Simulation summary

We ran PBE0-D3(BJ)//ωB97X-D3(BJ) on the gas-phase abstraction Ru(cymene)(chd) + CH3 → Ru(cyclo[CH2CHCHCHCHCH])(cymene) + CH4 (chd: 1,3-cyclohexadiene, cymene: p-cymene) (remark: the same calculation in ωB97M-V missed its lab check on activation energies) and found that its Δ‡H at 298 K (doublet PES, referenced to separated reactants) is 17.4 kJ mol⁻¹.
When Au on Hf's site in HfZrO4 (space group Pc) (polar orthorhombic phase, Hf and Zr in alternate (001) planes, charge 0, spin 1/2, about C1 symmetry, nucleus: O with 2 Zr at 2.06 to 2.13 Å and 1 Au at 2.20 Å, with the most spin) is calculated with PBEsol on HSE06 geometries, the ¹⁷O isotropic hyperfine coupling constant is -50.3 MHz, the electron–nuclear dipolar coupling constant T for ¹⁷O (A∥ = A_iso + 2T) is -57.1 MHz, the ¹⁷O quadrupole coupling constant is -7.40 MHz and the Voronoi spin population of the atom is 0.359 electrons.
We ran DFT (PBEsol) on Pd (space group Fm-3m) (in shear on (111) along [-1-12], other stresses relaxed) (remark: not checked against measurements; in r2SCAN an instability sets in before the peak) and found that its shear strain (engineering) at peak stress is 28 %.
We ran HSE06 at r2SCAN's lattice on the V_N-Be_Ga associate in GaN (charge 0, C3v symmetry, local vibrational mode: the 2nd highest of 3, 2-fold degenerate, in a phonon gap) (remark: its lab check passed, but had no case like this) and found that its harmonic frequency ω is 456 cm-1.
We ran PBE0-D3(BJ)//ωB97X-D3(BJ) on the product complex of the gas-phase abstraction RuH2(PF3)4 + OH → RuH(PF3)4 + H2O (doublet) (remark: not checked against measurements) and found that its H − H(separated reactants) at 298 K is -185.1 kJ mol⁻¹.
We ran r2SCAN (VASP) on Ca replacing Cd at the I_2 fault, (0001) plane, in CdSe (space group P6₃mc) (charge 0) (remark: not checked against measurements) and found that its segregation energy at the site closest to the fault plane (negative = bound) is 0.035 eV, its ΔE_seg (most favorable site near the fault, negative = segregation favored) is 0.016 eV and its change in the fault energy per 1% of sites (of the Cd sites, estimated for a dilute random solution) is 0.8 mJ/m².
We ran r2SCAN meta-GGA on an O atom (bonded to 2 In and 1 Ga; 3.02 Å from the defect) at an O vacancy (charge +2; the missing O was bonded to 3 In and 1 Ga; nearest metals In at 2.3 Å, Ga at 2.4 Å, In at 2.6 Å, In at 2.8 Å and In at 3.8 Å) in In-Ga-O in the amorphous phase (In:Ga at. ratio 1:1) (remark: such values missed their lab check; a learned potential made the glass) and found that its electric quadrupole coupling constant C_Q of the O-17 nucleus is 4.99 MHz and its quadrupole asymmetry parameter η is 0.50.
When the aqueous conversion of [Ce(C4H4O6)(OH)(H2O)5] (distorted pentagonal bipyramidal, doublet, ligand bound by 1 carboxyl O, protonated at alcohol O ×2) to [Ce(C4H4O6)(OH)(H2O)3] (pentagonal bipyramidal, doublet, ligand bound by 1 alcohol OH and 2 carboxyl O, protonated at alcohol O and coordinated alcohol O) (balanced by liquid water; ligand, in any protonation state: L-tartrate) is calculated with r2SCAN-D4/SMD//B3LYP-D4 with no outer waters (remark: not checked against measurements; Ce's f orbital was held fixed, which can move it by several kJ/mol), the standard Gibbs free energy change at 25 °C is 0.8 kJ mol⁻¹.
We ran DD-r2SCAN on Mo_Al in α-Al₂O₃ (net spin 2 μB at charge +1 and 3 μB at charge 0) and found that its (1+/0) thermodynamic transition level above the valence band edge is 4.23 eV and its (1+/0) thermodynamic transition level below the conduction band edge is 5.92 eV.
We ran LAK on r2SCAN geometries on a Ga atom (bonded to 4 O; 3.42 Å from the defect) at an O vacancy holding one H (charge +1; as H on metal; the missing O was bonded to 1 Ga and 3 Zn; nearest metals Zn at 1.7 Å, Zn at 2.0 Å, Ga at 2.1 Å, Zn at 2.9 Å and Ga at 3.4 Å) in amorphous Ga-Zn oxide (Ga:Zn = 1:1) (remark: such values missed their lab check; a learned potential made the glass) and found that its ⁷¹Ga quadrupolar coupling constant C_Q is 13.3 MHz.
We ran ωB97M-V/C-PCM//B3LYP-D4 on cleavage of the Sc–O bond of Sc(OH)₂(H₂O)–OSi(OH)₃, a molecular model of scandium silicate, by H₂O₂ in aqueous solution with retention of the O–O linkage (3 further explicit waters, etchant at 1 mol/L, a path on which the metal first binds the new group) (remark: this method missed its lab check; includes the metal's uptake of water; the metal may hold too few waters; forms with a further bridge, which can be much lower, were left out) and found that its Gibbs energy change ΔG for forming the prereaction complex from the separated reactants at 25 °C is -61.9 kJ mol⁻¹, its activation free energy from the separated reactants to the first transition state (Sc–O bond formation) at 25 °C is -27.1 kJ mol⁻¹, its free-energy difference at 25 °C (first intermediate, with the bond intact and a non-water entering group attached to the metal, minus separated reactants) is -54.8 kJ mol⁻¹, its free energy at 25 °C of the second activated complex (2 hydrogen transfers) relative to the sum of the individual reactant free energies is -35.2 kJ mol⁻¹, its relative Gibbs energy ΔG of INT2 (bond uncleaved, incoming non-water group bound to the metal, 25 °C, separated reactants as zero) is -65.7 kJ mol⁻¹ and its Gibbs free energy of TS3 (2 H transfers) relative to the separated reactants at 25 °C is -36.6 kJ mol⁻¹.
When inward diffusion of N at the Si-terminated hexagonal MoSi₂(101̄1) surface (the most weakly bound atom of an adsorbed layer of 9.8 N atoms/nm² (7 per cell), with the others left on the surface, from its most stable site on the surface to that up to 2.15 Å deep) is calculated with rev-vdW-DF2 (remark: not checked against measurements; the layer reconstructs the surface, and other reconstructions may be lower; a whole plane shifted sideways, so it may depend on the slab's size; the highest saddle may be that of a move along the surface; rough, as the saddle is mainly a motion of other atoms), the zero-point energy (ZPE) contribution to the activation barrier is -0.03 eV and the pre-exp. factor (300 °C) is 7.8e+12 s⁻¹.